ordered LaIn0.2Al0.8 (P4/mmm), neutral Al vacancy (V_{Al}) (site 2 of 2), simulation box of 40 atoms | r²SCAN | DOS within ~0.4 eV of EF 0.569 states/eV per atom
MnP-type tungsten phosphide (Pnma) | r2SCAN+D3(BJ) | DOS within ~0.4 eV of EF 0.413 states/eV per atom
Pd3ScCa2As4 (P-4m2), Lu replacing Sc (Lu_{Sc}), 1/4 substitution | rev-vdW-DF2 | DOS within ~0.4 eV of EF 0.381 states/eV per atom
La8As3P3N (R-3m) | r2SCAN+SOC | DOS within ~0.4 eV of EF 0.546 states/eV per atom
Cu4PdYb (F-43m), Ni replacing Cu (Ni_{Cu}), 1/16 substitution | GGA-PBEsol | DOS within ~0.4 eV of EF 2.392 states/eV per atom
PdV (Pnma) | HISS | DOS within ~0.4 eV of EF 0.711 states/eV per atom
SnSi5CGe5 (Cm), neutral Si vacancy (V_{Si}) (site 4 of 5), simulation box of 36 atoms | r²SCAN | DOS within ~0.4 eV of EF 0.186 states/eV per atom
Pd5CrP (P4/mmm), neutral antisite P on the Cr sublattice (P_{Cr}), simulation box of 28 atoms | r²SCAN | DOS within ~0.4 eV of EF 0.529 states/eV per atom | spin polarization near EF 57.99 % | total magnetization of the cell 11.74 μB | maximum atom-resolved spin moment 3.691 μB
NbV4Fe5 (P4/mmm) | r²SCAN (remark: doubtful) | DOS within ~0.4 eV of EF 0.866 states/eV per atom | spin polarization near EF 17.07 % | maximum atom-resolved spin moment 2.497 μB
TiPd2 (I4/mmm), Ga substituting for Pd, 1 in 18 | rMS-RPBEl | DOS within ~0.4 eV of EF 0.552 states/eV per atom
Au6PdMg2 (C2/m), Cd replacing Mg (Cd_{Mg}), 1/8 substitution | optPBE-vdW | DOS within ~0.4 eV of EF 0.293 states/eV per atom
Ti6Pt7Al16 (Fm-3m), Hf substituting for Ti, 1 in 6 | rMS-RPBEl | DOS within ~0.4 eV of EF 0.294 states/eV per atom
ZrHf2C2N (P3m1), B replacing C (B_{C}) (next to 6 Hf), 25% B doping | MGGAC | DOS within ~0.4 eV of EF 0.216 states/eV per atom
Hf6TiN7 (I4/mmm), C substituting for N (site 3 of 4), 14.3% C | r2SCAN+SOC | DOS within ~0.4 eV of EF 0.312 states/eV per atom
PdFe2Zr5 (I4/mcm) | MS-B86bl | DOS within ~0.4 eV of EF 0.925 states/eV per atom
Cu3Ag2Pt (Pmmm) | HSE | DOS within ~0.4 eV of EF 0.261 states/eV per atom